| crystal | symmetry | system | method | remark | result |
|---|---|---|---|---|---|
| wurtzite AlN | P63mc | Hf on Al's site next to Mg on Al's site, in its lowest form at each charge | DD-r2SCAN | not checked against measurements | lowest eigenvalue of the elastic dipole tensor in charge state 0 (positive for lattice expansion) 10.3 eV; intermediate eigenvalue of the elastic dipole tensor in charge state 0 (positive for lattice expansion) 19.7 eV; maximum eigenvalue of the elastic dipole tensor P_ij for q = 0 (positive = expansive) 21.0 eV |
| reaction MoH2(cyclo[CCHCHCHCH])(Cp)* → MoH2(Cp)* + cyclo[CCHCHCHCH]* on Si-terminated Mo5Si3(110) | - | - | r2SCAN+rVV10//rev-vdW-DF2 | this method puts whole depositions too far uphill | energy change of the surface reaction, each species adsorbed on its own -1.06 eV |
| molybdenum (Mo) | #229 | defect pair of chlorine and off-center fluorine, each replacing one molybdenum atom,, 108-site supercell, pair separation 3.09 Å, lattice-site separation 4.46 Å, 3 common host neighbors, F coordinated by 5 Mo | r²SCAN | - | minimum F-Mo distance 2.17 Å; displacement of F from the ideal lattice site 1.10 Å |
| HZO (HfZrO4) | #7 | S(O) defect, 1Hf+2Zr-coordinated O site (mean 2.11 Å), net spin polarization 0 μB in the 0 charge state and 1 μB in the -1 charge state, 0 state taken in its metastable configuration | r²SCAN | - | mass-weighted lattice relaxation ΔQ between the 0 and -1 charge states 1.21 amu^½ Å; maximum ionic displacement between the 0 and -1 charge states 0.10 Å |
| gaseous AlO2 | - | name: aluminium dioxide | G0W0@ωB97X-D3(BJ)//ωB97X-D3(BJ) | not checked against measurements | ionization energy of occupied level 1, counted from the highest, degenerate levels grouped 10.4 eV; ionization energy of occupied level 2, counted from the highest, degenerate levels grouped 10.6 eV; ionization energy of occupied level 3, counted from the highest, degenerate levels grouped 11.7 eV; ionization energy of occupied level 4, counted from the highest, degenerate levels grouped 13.7 eV; ionization energy of occupied level 5, counted from the highest, degenerate levels grouped 14.6 eV; ionization energy of occupied level 6, counted from the highest, degenerate levels grouped 15.2 eV |
| Si(100)-(2×1), with one NH2 and one H on each dimer, and every NH2 on the same side of the row | - | band of the rock of CH3 bonded to C (mixed with the rock of CH2 bonded to C and N; the lower in wavenumber of 2 such; 2 modes per cell) at the reacting site after the step N-H* + Hf(NEtMe)4 → N-Hf(NEtMe)3* + HNEtMe, 1.2 nm² cell | r2SCAN+rVV10 | not checked against measurements; the product may have lower forms | IR intensity per cell with the field normal to the surface 1.6 km/mol |
| OH⁻ attack on SiH2(OH)-H in water leading to Si–H cleavage | - | 3 added explicit waters, c(etchant) = 1 mol/L, along the associative path | B3LYP-D4/C-PCM | this method missed its lab check | free-energy increase ΔG at 25 °C between the two states identified by ωB97M-V as setting the barrier 77.4 kJ/mol |
| a-W36Si24C40 | - | melt-quenched, frozen ions | r2SCAN + Kubo-Greenwood on PBEsol geometries | this method missed its lab check on glasses; glasses richer in Si come out far too low; some light atoms bonded to each other; a learned potential made the glass | residual resistivity 265 μΩ-cm |
| Ir(CF3C(O)CC(CF3)O)* → Ir* + CF3C(O)CC(CF3)O* on Ir(100) | - | - | RPBE//rev-vdW-DF2 | this method puts whole depositions too far uphill | energy change of the surface reaction, each species adsorbed on its own 0.08 eV |
| HfO2 | Pca21 | Ti on Hf's site, charge +1, spin 1/2, about C1 symmetry, nucleus: Hf with 7 O at 2.02 to 2.22 Å, 3.16 Å from the atom with the most spin | r2SCAN on HSE06 geometries | hardly checked against measurements for such a metal; a lower, rearranged state exists; the electron may be partly the host's own; the isotropic part lacks core polarization | isotropic component of the ¹⁷⁷Hf hyperfine tensor -5.13 MHz; ¹⁷⁷Hf anisotropic hyperfine parameter b (A∥ = a + 2b) 0.22 MHz |
| a-InGaZnO4 (cooling rate 3 K/ps) | - | Ga atom (bonded to 4 O; 2.44 Å from the defect) at interstitial H (charge -1; as a hydroxyl; nearest metals Ga at 2.4 Å, Ga at 2.4 Å, Zn at 2.6 Å, Ga at 3.2 Å and Ga at 3.3 Å) | r²SCAN | not checked against measurements; a learned potential made the glass; it may ionize in a larger cell; metals trap two of the electrons, and in HSE06 such forms are almost never as stable as charge +1; without the cell's charged background, about 0.2 eV higher per unit of positive charge; with the core hole its sign may differ | initial-state Ga 1s binding energy relative to the average for gallium in the defect-free film 0.49 eV; initial-state chemical shift of the Ga 1s XPS binding energy from the same atom's defect-free value 0.39 eV |
| clean, distorted cubic TaN(100) surface | - | surface Ta atom (bonded to 5 N, and to F of the adsorbate; 0.7 Å below the adsorbate-free surface's top heavy atom) beside intact adsorbed hexafluorobutadiene, surface concentration Γ = 0.65 nm⁻² | r2SCAN on r2SCAN+rVV10 geometries | the thin slab distorts; the surface is metastable, as it has a lower form; at best metastable, as a reacted form is lower | Bader charge on Ta in the ground state 1.92 e; final-state partial charge on Ta from Bader analysis, including the charge of the core hole 1.42 e |
| decomposition of surface-bound RuCl2(CO)3 to surface-bound RuCl(CO)3 and Cl on Ru(0001) already carrying 3.9 Cl adatoms per nm² | - | lateral cell area: 1.02 nm² | rev-vdW-DF2 | this method missed its lab check on clean surfaces' barriers | TS energy shift, covered minus clean surface, gas-referenced 0.97 eV |
| single Au adatom at a close-packed step on vicinal Rh(100) | - | - | RPBE | the same calculation in r2SCAN+rVV10 missed its lab check on barriers | E_d on the upper terrace (hop mechanism) 0.474 eV; hop barrier for an adatom attached at the step's foot, moving along the step 0.299 eV; activation energy for hopping down over the step edge, starting at the upper edge 0.546 eV; ΔE_ES for the hopping mechanism, E_TS(descent) − E_TS(terrace) 0.066 eV |
| NH2/NH-terminated β-Si3N4(0001) (6.0 NH2 nm⁻², 6.0 NH nm⁻²) | - | band of the antisymmetric N-C stretch of CH3 bonded to N (one mode per cell) at the reacting site after the step N-H* + SiMe2(NMe2)2 → N-SiMe2(NMe2)* + HNMe2, A_cell = 1.5 nm² | r2SCAN+rVV10 | such values missed their lab check in r2SCAN+rVV10; the product may have lower forms | harmonic vibrational frequency 1187 cm-1; harmonic wavenumber with deuterium substituted for hydrogen 1179 cm-1 |
| amorphous InZnO_x (In/Zn = 1/3) | - | O atom (bonded to 1 In and 3 Zn at 1.93 to 2.12 Å), quenched structure 6, no defects | HSE06 on r2SCAN geometries | such values missed their lab check; a learned potential made the glass | C_Q (e²qQ/h) of ¹⁷O 2.25 MHz |
| TiN(001)/a-SiO2/TiN(001) (+1.7 O/nm²) | - | Ti atom (bonded to 1 O at 1.84 Å and 5 N at 2.10 to 2.22 Å; bonded to the added O; in the electrode's outer plane) at interstitial O (1.8 Å into the amorphous SiO2 from the electrode's outer plane) in a stack | r2SCAN ΔSCF | atoms' shifts narrowly missed their lab check; one small model of the interface | Ti 2p3/2 CEBE (zero at E_F, scale calibrated to one measured line) 455.89 eV; Ti 2p BE shift vs. the mean BE inside the defect-free electrode 0.80 eV |
| molybdenum phosphide (MoP) | #187 | vacancy-assisted lanthanum migration, at a Mo lattice site with a paired Mo vacancy, rich limits bounded by the pure elements or by spontaneously forming vacancies, no competing compounds included | RPBE on r2SCAN geometries | the same calculation in r2SCAN missed its lab check; a structure wasn't relaxed in its final electronic state; a saddle isn't fully relaxed; an upper bound; diffusion in real samples may be far faster | activation energy of diffusion with equilibrium vacancies, Mo-rich 5.38 eV; activation energy of diffusion with equilibrium vacancies, P-rich 4.12 eV |
| zinc blende silicon carbide | - | Mg(Si) defect, spin state with total moment 1 μB for defect charge -1 and 0 μB for defect charge -2 | HSE06 | such barriers missed their lab check, and real ones can be far lower | classical electron-capture energy barrier from the crossing of the configuration-coordinate curves, initial charge -1 0.15 eV; activation barrier for capture of an electron at charge -1, Marcus model 0.20 eV; non-radiative hole-capture barrier by Marcus theory, starting from charge state -2 0.46 eV |
| aqueous [Ge(C9H6NO)(OH)4]⁻ | - | octahedral, singlet, ligand bound by 1 phenolic O and 1 ring N; ligand, in any protonation state: 8-hydroxyquinolinate | B3LYP-D4/C-PCM with no outer waters | - | computed Ge–O(phenol) bond length 1.998 Å; Ge–N(ring) bond length 2.141 Å; shortest Ge–O(hydroxide) distance 1.860 Å; longest Ge–O(hydroxide) bond length 1.893 Å |
| OH-terminated α-cristobalite SiO2(101) with 4.9 single Si-OH groups per nm² | - | band of the O-H stretch of weakly hydrogen-bonded OH bonded to Si (the lower in wavenumber of 2 such; 3 modes per cell) at the reacting site before the step O-SiMe3* + BCl3 → O-BCl2* + SiMe3Cl (earlier: SiMe3(NMe2) binds at O-H and loses NMe2 as HNMe2), A_cell = 1.6 nm² | rev-vdW-DF2 | not checked against measurements | IR intensity per cell with the field normal to the surface 44 km/mol |
| substitutional C on one Al site 2.9 Å below the Al-terminated NiAl(100) surface | - | - | r2SCAN+rVV10 on rescaled rev-vdW-DF2 geometries | the same calculation in rev-vdW-DF2 missed its lab check on pure metals; the clean slab may be magnetic; metastable, as a structure with a displaced host atom lies lower | ΔE_sub for C replacing Al, with μ(C) = E(CH4, gas) − 2 E(H2, gas) and μ(Al) = E(solid Al) per atom 5.36 eV |
| amorphous Ti72Al18C10 | - | melt-quenched | LDA on PBEsol geometries | a learned potential made the glass | density of states at the Fermi level 1.1 states/(eV atom) |
| surface reaction Al(CH3)2(ads) + Ti(CH3)Cl3(ads) → Al(CH3)2Cl(ads) + Ti(CH3)Cl2(ads) on Al-terminated Al3Ti(110) | - | - | optB88-vdW//rev-vdW-DF2 | the same calculation in rev-vdW-DF2 missed its lab check; further bonds break past the saddle; the top lies below the separated reactants or products | activation energy relative to the separately adsorbed reactants 0.44 eV |
| the aqueous half-reaction [Cu(C4H2O4)(H2O)3] + e⁻ ⇌ [Cu(C4H2O4)(H2O)3]⁻ | - | ligand, in any protonation state: maleate | ωB97M-V/SMD//B3LYP-D4 with 12 explicit outer waters | the method's mean absolute error on like measurements is 0.19 V | E° vs SHE 0.07 V |
| rhombohedral lanthanum aluminate | #167 | Ca(Al) defect | r2SCAN with HSE06 band edges | a further charge may be stable; this method missed its lab check | maximum stable charge state 0.00 e; lowest value of q among the stable charge states -1 e |
| reaction RuCp2* + H* → Ru(Cp)* + CpH* on Al/Ru-terminated RuAl(110) | - | - | rev-vdW-DF2 | this method puts whole depositions too far uphill | energy change of the surface reaction, each species adsorbed on its own -1.62 eV |
| Langmuir–Hinshelwood step Al(CH3)3* + WBr5* → Al(CH3)3Br* + WBr4* on W(110) | - | - | r2SCAN+rVV10//rev-vdW-DF2 | the same calculation in rev-vdW-DF2 missed its lab check; only an estimate, as no saddle converged; the top lies below the separated reactants or products | activation energy relative to the separately adsorbed reactants -0.29 eV |
| initial complex of PtF6 with BCl3 on the gas-phase ligand-exchange pathway to PtClF5 + BCl2F | - | S = 1 | ωB97X-D3(BJ) | - | Pt-F internuclear distance for the bond broken in going from reactants to products 2.13 Å; platinum-fluorine bond order from Mayer analysis for the bond that the reaction breaks 0.23; B-Cl internuclear distance for the bond broken in going from reactants to products 1.87 Å; boron-chlorine bond order from Mayer analysis for the bond that the reaction breaks 0.94; platinum–chlorine distance for the bond that the reaction forms 3.74 Å; platinum-chlorine bond order from Mayer analysis for the bond that the reaction forms 0.00 |
| aqueous [Fe(NH2OH)2(H2O)4]²⁺ | - | octahedral, quintet, ligand bound by 1 O on N and 1 amine N, protonated at O on N and amine N; ligand, in any protonation state: hydroxylamine | B3LYP-D4/C-PCM with no outer waters | - | harmonic frequency of the highest-energy normal mode 3833 cm-1 |
| Si0.5Ge0.5(100)-(2×1), with one H on each dimer atom, then modified (H replaced by Cl: 6.5 per nm²) | - | recoil ejection of GeCl from the surface, kick along the outward normal to the group GeCl as a whole, which has 2 Ge-Ge and 1 Ge-Si bonds to the surface and whose Ge lies 2.05 Å below the highest atom, 1.22 nm² cell at 0 K, one trajectory after a recoil of 7.012 eV | r2SCAN molecular dynamics | - | potential energy gain after 15.48 fs 0.82 eV; potential energy gain after 31.79 fs 2.37 eV; potential energy gain after 50.4 fs 3.50 eV; potential energy gain after 76.49 fs 4.10 eV; potential energy gain after 100.34 fs 4.34 eV; potential energy gain after 132.13 fs 4.82 eV |
| gaseous SiMe2Cl2 | - | name: dichlorodimethylsilane | G0W0@ωB97X-D3(BJ)//ωB97X-D3(BJ) | - | ionization energy of occupied level 1, counted from the highest, degenerate levels grouped 11.2 eV; ionization energy of occupied level 2, counted from the highest, degenerate levels grouped 11.6 eV; ionization energy of occupied level 3, counted from the highest, degenerate levels grouped 12.0 eV; ionization energy of occupied level 4, counted from the highest, degenerate levels grouped 13.0 eV; ionization energy of occupied level 5, counted from the highest, degenerate levels grouped 13.5 eV; ionization energy of occupied level 6, counted from the highest, degenerate levels grouped 14.7 eV |